{"formula": "C20H16CoN6O10", "sg": "P-1", "xc": "r²SCAN+rVV10", "calculated lowest direct bandgap [eV]": 1.98}
{"formula": "HfLiRbSe3", "sg": "#11", "xc": "hybrid DFT (HSE06)", "calculated lowest direct bandgap [eV]": 1.90, "calculated fundamental gap including spin–orbit effects [eV]": 1.77, "calculated SOC-corrected minimum direct gap [eV]": 1.77}
{"formula": "Ti3Ir2Au3", "sg": "P-62m", "xc": "DFT (r2SCAN)", "remark": "metallic, and in good metals electrons carry most of the heat", "B/G": 2.55, "longitudinal sound velocity [km s⁻¹]": 4.46, "speed of sound (transverse waves) [km s⁻¹]": 2.26, "average speed of sound [km s⁻¹]": 2.54, "ΘD [K]": 298, "κL,min [W/m-K]": 0.78}
{"formula": "Ba3Sb2O", "sg": "#55", "xc": "r²SCAN+rVV10", "stiffness matrix element C44 [GPa]": 24.0, "stiffness matrix element C55 [GPa]": 26.8, "stiffness matrix element C66 [GPa]": 20.0}
{"formula": "Sc2Ni2Rh4P", "sg": "I4/mmm", "xc": "DFT (r2SCAN)", "Vzz at the Sc nucleus [×10²¹ V/m²]": -1.02, "EFG asymmetry parameter η at the Sc site": 0.00, "absolute value of eQV_zz/h at the scandium nucleus [MHz]": 5.42, "highest Sc NQR frequency [MHz]": 1.16, "Vzz at the Ni nucleus [×10²¹ V/m²]": 2.43, "EFG asymmetry parameter η at the Ni site": 0.00}
{"formula": "MnMgNa2O4", "sg": "#10", "xc": "r²SCAN+U", "stiffness matrix element C44 [GPa]": 71.8, "stiffness matrix element C55 [GPa]": 63.0, "stiffness matrix element C66 [GPa]": 104, "stiffness matrix element C15 [GPa]": -1.7, "stiffness matrix element C25 [GPa]": 10.6, "stiffness matrix element C35 [GPa]": -3.0}
{"formula": "Y6C3Cl5", "sg": "C2/m", "xc": "DFT (r2SCAN)", "CIELAB lightness L*": 54, "redness (a*)": 2, "CIE b*": 7, "C* (CIELAB color)": 7}
{"formula": "FeCo2F8", "sg": "#42", "xc": "r²SCAN+U", "E_form [eV/atom]": -2.32}
{"formula": "WCr2Si6", "sg": "C222", "xc": "DFT (r2SCAN)", "calculated SOC-corrected minimum direct gap [eV]": 0.66}
{"formula": "PdY8Te4Se3", "sg": "#166", "xc": "r²SCAN+rVV10", "atomic volume [Å^3/atom]": 26.6}
{"formula": "Hg3PbF8", "sg": "#221", "xc": "DFT (r2SCAN)", "mean Pb Bader volume [Å³]": 19.6, "mean Hg Bader volume [Å³]": 17.6, "mean F Bader volume [Å³]": 13.2}
{"formula": "Bi2Au7", "sg": "#166", "xc": "DFT (r2SCAN)", "mean Au Bader volume [Å³]": 20.1, "mean Bi Bader volume [Å³]": 25.1}
{"formula": "Au3FrSe2", "sg": "#164", "xc": "r²SCAN+rVV10", "atomic volume [Å^3/atom]": 30.0}
{"formula": "ZnPt3", "sg": "#12", "xc": "DFT (r2SCAN)", "spectral reflectance R(λ) at 450 nm [%]": 59, "spectral reflectance R(λ) at 550 nm [%]": 63, "spectral reflectance R(λ) at 633 nm [%]": 67, "spectral reflectance R(λ) at 650 nm [%]": 67}
{"formula": "K2Mn(SeO4)2·2H2O", "sg": "#2", "xc": "r²SCAN+U", "mean Bader charge on potassium atoms [e]": 0.89, "mean Bader charge on manganese atoms [e]": 1.62, "mean Bader charge on hydrogen atoms [e]": 0.63, "mean Bader charge on selenium atoms [e]": 2.96, "mean Bader charge on oxygen atoms [e]": -1.19}
{"formula": "monoclinic neodymium aluminum borate", "sg": "#15", "xc": "DFT (r2SCAN)", "B/G": 2.27, "longitudinal sound velocity [km s⁻¹]": 8.71, "speed of sound (transverse waves) [km s⁻¹]": 4.59, "average speed of sound [km s⁻¹]": 5.14, "ΘD [K]": 730, "κL,min [W/m-K]": 2.3}
{"formula": "Al7Ca2", "sg": "#166", "xc": "DFT (r2SCAN)", "CIELAB lightness L*": 86, "redness (a*)": 0.00, "CIE b*": 0.00, "C* (CIELAB color)": 0.00}
{"formula": "Hf5MgN6", "sg": "#12", "xc": "hybrid DFT (HSE06)", "calculated band gap [eV]": 0.00}
{"formula": "Cu2Pd3Mn", "sg": "#164", "xc": "DFT (r2SCAN)", "density of electronic states at εF [per eV per atom]": 0.24}
{"formula": "Cu3IrY2Ge4", "sg": "#115", "xc": "DFT (r2SCAN)", "Ge 4s PDOS per atom integrated over occupied states": 1.4, "normalized first moment of the occupied Ge 4s projected density of states about EF [eV]": -9.23, "Ge 4p PDOS per atom integrated over occupied states": 3.1, "normalized first moment of the occupied Ge 4p projected density of states about EF [eV]": -3.79}
{"formula": "ZnIr6Fe", "sg": "#123", "xc": "DFT (r2SCAN)", "density of electronic states at εF [per eV per atom]": 0.81}
{"formula": "Na4Sc3AsS8", "sg": "R-3m", "xc": "DFT (r2SCAN)", "mh (∥ ab) [m_0]": 0.86, "hole effective mass along the c axis [m_0]": 5.8}
{"formula": "AlFeSi", "sg": "#107", "xc": "DFT (r2SCAN)", "real permittivity ε′ at 633 nm": 19, "imaginary permittivity ε″ at 633 nm": 11}
{"formula": "La2Pt3Sb", "sg": "Fmmm", "xc": "DFT (r2SCAN)", "interband imaginary permittivity ε″ at 0.5 eV": 38, "interband imaginary permittivity ε″ at 0.75 eV": 36, "interband imaginary permittivity ε″ at 1 eV": 40, "interband imaginary permittivity ε″ at 1.25 eV": 39, "interband imaginary permittivity ε″ at 1.5 eV": 25, "interband imaginary permittivity ε″ at 2 eV": 18}